* KYGeS4 (P21): r2SCAN and r2SCAN+rVV10 (remark: signs depend on the cell's orientation) linear EO (Pockels) coefficient r63 -0.22 pm/V, linear EO (Pockels) coefficient r41 0.00 pm/V
* Y3Si6N11 (P4bm): r2SCAN (remark: signs depend on the cell's orientation) linear EO (Pockels) coefficient r13 -1.92 pm/V, linear EO (Pockels) coefficient r33 -1.48 pm/V, linear EO (Pockels) coefficient r51 -0.70 pm/V
* Au₂BaGeSeS₃ (P1, #1): r2SCAN and r2SCAN+rVV10 (remark: signs depend on the cell's orientation) linear EO (Pockels) coefficient r31 -6.50 pm/V, linear EO (Pockels) coefficient r21 5.57 pm/V, linear EO (Pockels) coefficient r53 -2.53 pm/V, linear EO (Pockels) coefficient r62 1.82 pm/V, linear EO (Pockels) coefficient r12 0.76 pm/V, linear EO (Pockels) coefficient r33 0.74 pm/V
* Tl2CdSnTe4 (I-42m): r2SCAN and r2SCAN+rVV10 (remark: signs depend on the cell's orientation) linear EO (Pockels) coefficient r41 4.79 pm/V, linear EO (Pockels) coefficient r63 2.42 pm/V
* ZnBeTe2 (P-4m2): r2SCAN and r2SCAN+rVV10 (remark: signs depend on the cell's orientation) linear EO (Pockels) coefficient r51 1.64 pm/V, linear EO (Pockels) coefficient r13 1.33 pm/V
* MgCdTe2 (Pm): r2SCAN and r2SCAN+rVV10 (remark: signs depend on the cell's orientation) linear EO (Pockels) coefficient r33 -4.12 pm/V, linear EO (Pockels) coefficient r62 -2.41 pm/V, linear EO (Pockels) coefficient r21 -2.22 pm/V, linear EO (Pockels) coefficient r42 2.07 pm/V, linear EO (Pockels) coefficient r23 1.95 pm/V, linear EO (Pockels) coefficient r11 1.03 pm/V
* InBiSe₃ (R3m, #160): r2SCAN and r2SCAN+rVV10 (remark: signs depend on the cell's orientation) linear EO (Pockels) coefficient r33 -6.11 pm/V, linear EO (Pockels) coefficient r22 2.58 pm/V, linear EO (Pockels) coefficient r51 2.09 pm/V, linear EO (Pockels) coefficient r13 0.06 pm/V
* monoclinic Ga2S3 (Cc): r2SCAN (remark: signs depend on the cell's orientation) linear EO (Pockels) coefficient r53 0.54 pm/V, linear EO (Pockels) coefficient r11 0.53 pm/V, linear EO (Pockels) coefficient r62 0.09 pm/V, linear EO (Pockels) coefficient r21 0.06 pm/V
* SnZrCa₂O₆ (R3, #146): r2SCAN (remark: signs depend on the cell's orientation) linear EO (Pockels) coefficient r33 3.38 pm/V, linear EO (Pockels) coefficient r22 -0.53 pm/V, linear EO (Pockels) coefficient r11 0.17 pm/V, linear EO (Pockels) coefficient r13 0.11 pm/V, linear EO (Pockels) coefficient r51 0.11 pm/V, linear EO (Pockels) coefficient r41 0.00 pm/V
* BaBPO5 (P3221): r2SCAN (remark: signs depend on the cell's orientation) linear EO (Pockels) coefficient r11 0.31 pm/V, linear EO (Pockels) coefficient r41 0.28 pm/V
* AlInCu₂Te₄ (I-4, #82): r2SCAN and r2SCAN+rVV10 (remark: signs depend on the cell's orientation) linear EO (Pockels) coefficient r63 -4.41 pm/V, linear EO (Pockels) coefficient r41 -4.37 pm/V, linear EO (Pockels) coefficient r13 0.65 pm/V, linear EO (Pockels) coefficient r51 0.62 pm/V
* Ag2CdSiS4 (I-42m): r2SCAN (remark: signs depend on the cell's orientation) linear EO (Pockels) coefficient r41 2.50 pm/V, linear EO (Pockels) coefficient r63 1.92 pm/V
* brownmillerite GaScSr₂O₅: r2SCAN (remark: signs depend on the cell's orientation) linear EO (Pockels) coefficient r33 -2.88 pm/V, linear EO (Pockels) coefficient r13 1.85 pm/V, linear EO (Pockels) coefficient r51 1.00 pm/V, linear EO (Pockels) coefficient r42 0.44 pm/V, linear EO (Pockels) coefficient r23 0.26 pm/V
* AgBiSe₂O₈ (I-4, #82): r2SCAN (remark: signs depend on the cell's orientation) linear EO (Pockels) coefficient r13 7.47 pm/V, linear EO (Pockels) coefficient r51 4.94 pm/V, linear EO (Pockels) coefficient r41 0.72 pm/V, linear EO (Pockels) coefficient r63 -0.10 pm/V
* Ti₂NdLiO₆ (Pmc2₁, #26): r2SCAN (remark: signs depend on the cell's orientation) linear EO (Pockels) coefficient r33 -18.9 pm/V, linear EO (Pockels) coefficient r51 -13.9 pm/V, linear EO (Pockels) coefficient r13 -8.13 pm/V, linear EO (Pockels) coefficient r23 -6.04 pm/V, linear EO (Pockels) coefficient r42 -5.79 pm/V
* GeTa₂O₆ (Cc, #9): r2SCAN (remark: signs depend on the cell's orientation) linear EO (Pockels) coefficient r53 5.03 pm/V, linear EO (Pockels) coefficient r13 4.98 pm/V, linear EO (Pockels) coefficient r33 4.78 pm/V, linear EO (Pockels) coefficient r11 4.42 pm/V, linear EO (Pockels) coefficient r51 3.16 pm/V, linear EO (Pockels) coefficient r31 3.04 pm/V
* CaInGaF6 (P312): r2SCAN (remark: signs depend on the cell's orientation) linear EO (Pockels) coefficient r41 1.51 pm/V, linear EO (Pockels) coefficient r22 -1.37 pm/V
* MgSnP2 (I-42d): r2SCAN (remark: signs depend on the cell's orientation) linear EO (Pockels) coefficient r63 -2.90 pm/V, linear EO (Pockels) coefficient r41 -2.80 pm/V
* SnCuTb₃S₇ (P6₃, #173): r2SCAN (remark: signs depend on the cell's orientation) linear EO (Pockels) coefficient r33 1.34 pm/V, linear EO (Pockels) coefficient r51 -0.66 pm/V, linear EO (Pockels) coefficient r13 -0.38 pm/V, linear EO (Pockels) coefficient r41 -0.06 pm/V
* BiCa₂SbO₆ (R3, #146): r2SCAN (remark: signs depend on the cell's orientation) linear EO (Pockels) coefficient r33 6.53 pm/V, linear EO (Pockels) coefficient r51 2.66 pm/V, linear EO (Pockels) coefficient r13 2.45 pm/V, linear EO (Pockels) coefficient r11 -0.80 pm/V, linear EO (Pockels) coefficient r22 0.64 pm/V, linear EO (Pockels) coefficient r41 0.26 pm/V
* Cs3(NH3)4F3 (I-43d): r2SCAN (remark: signs depend on the cell's orientation) linear EO (Pockels) coefficient r41 -0.53 pm/V
* In₂Ag₂GeS₆ (Cc, #9): r2SCAN (remark: signs depend on the cell's orientation) linear EO (Pockels) coefficient r11 -2.49 pm/V, linear EO (Pockels) coefficient r42 -2.01 pm/V, linear EO (Pockels) coefficient r53 1.48 pm/V, linear EO (Pockels) coefficient r31 1.30 pm/V, linear EO (Pockels) coefficient r23 -1.20 pm/V, linear EO (Pockels) coefficient r13 -0.99 pm/V
* NbAu₃Te₄ (P-43m, #215): r2SCAN and r2SCAN+rVV10 (remark: signs depend on the cell's orientation) linear EO (Pockels) coefficient r41 -1.26 pm/V
* Pb2Sb2O7 (Ima2): r2SCAN (remark: signs depend on the cell's orientation) linear EO (Pockels) coefficient r23 2.11 pm/V, linear EO (Pockels) coefficient r33 1.54 pm/V, linear EO (Pockels) coefficient r42 0.95 pm/V, linear EO (Pockels) coefficient r13 0.40 pm/V, linear EO (Pockels) coefficient r51 0.21 pm/V